- LiTlCu2Cd2In2S8 in Pmm2: r2SCAN+rVV10 enthalpy of formation -0.69 eV per atom
- GaRh3Sb in P4/nmm, tetragonal: r2SCAN meta-GGA enthalpy of formation -0.50 eV per atom
- ScNiMg5LiO8 in P4/mmm, tetragonal: r2SCAN+U enthalpy of formation -2.87 eV per atom
- Y12Tb3CaN16 in R3m, rhombohedral: r2SCAN meta-GGA enthalpy of formation -1.87 eV per atom
- Ga3Pt9Er2 in I4/mmm, tetragonal: r2SCAN meta-GGA enthalpy of formation -0.95 eV per atom
- Be3LiNaO4 in I41/a, tetragonal: r2SCAN meta-GGA enthalpy of formation -2.58 eV per atom
- Ba3Ge2Se2 in P2/c: r2SCAN meta-GGA enthalpy of formation -1.52 eV per atom
- Fe5Mn3TaHf3 in P3m1, trigonal: r2SCAN meta-GGA enthalpy of formation -0.14 eV per atom
- Gd4Si2O7S3 in I41/amd: r2SCAN meta-GGA enthalpy of formation -3.13 eV per atom
- Th3Ba2Na3F18 in Im-3m, cubic: r2SCAN+rVV10 enthalpy of formation -4.08 eV per atom
- KZr10O2N9 in P-3m1: r2SCAN meta-GGA enthalpy of formation -2.09 eV per atom
- Ni3Ca4O10 in C2/m, monoclinic: r2SCAN meta-GGA enthalpy of formation -1.91 eV per atom
- CrCuO4 in Cmcm, orthorhombic: r2SCAN+U+rVV10 enthalpy of formation -1.32 eV per atom
- SnGeSeS in Pmc21: optB86b-vdW enthalpy of formation -0.40 eV per atom
- SnCaSeS in R3m, rhombohedral: r2SCAN+rVV10 enthalpy of formation -1.37 eV per atom
- CoTcB in Pnma, orthorhombic: r2SCAN meta-GGA enthalpy of formation -0.26 eV per atom
- SnCo4Zr in F-43m, cubic: r2SCAN meta-GGA enthalpy of formation -0.16 eV per atom
- V19Te16 in Pm, monoclinic: r2SCAN+rVV10 enthalpy of formation -0.54 eV per atom
- Na2Zn2Al7P9 in Imm2: r2SCAN+rVV10 enthalpy of formation -0.64 eV per atom
- WTiO4 in P21/c, monoclinic: r2SCAN meta-GGA enthalpy of formation -2.69 eV per atom
- InAlSiTe4 in I222: r2SCAN+rVV10 enthalpy of formation -0.29 eV per atom
- Zr3InC2Bi in P2/m, monoclinic: r2SCAN meta-GGA enthalpy of formation -0.75 eV per atom
- Re2NiZn2TeO14 in P-31c, trigonal: HSEsol enthalpy of formation -1.33 eV per atom
- AlLa3N in P63/mmc, hexagonal: r2SCAN meta-GGA enthalpy of formation -0.85 eV per atom
- Mg2Ag2O3 in R-3m, rhombohedral: r2SCAN meta-GGA enthalpy of formation -1.70 eV per atom
- Be9C3N2 in I-4m2, tetragonal: r2SCAN meta-GGA enthalpy of formation -0.55 eV per atom
- AlLiSi2P4 in I-4, tetragonal: r2SCAN+rVV10 enthalpy of formation -0.46 eV per atom
- Mn2CrB3O9 in C2/c, monoclinic: HSE06 hybrid DFT enthalpy of formation -2.27 eV per atom
- HfCaN2 in P4/nmm, tetragonal: r2SCAN meta-GGA enthalpy of formation -1.62 eV per atom
- NbSi2N4 in P63/mmc, hexagonal: r2SCAN meta-GGA enthalpy of formation -1.15 eV per atom
- VMgSi2O6 in C2/c, monoclinic: r2SCAN+U enthalpy of formation -2.94 eV per atom
- ScHf3N4 in P63/mmc: r2SCAN meta-GGA enthalpy of formation -2.01 eV per atom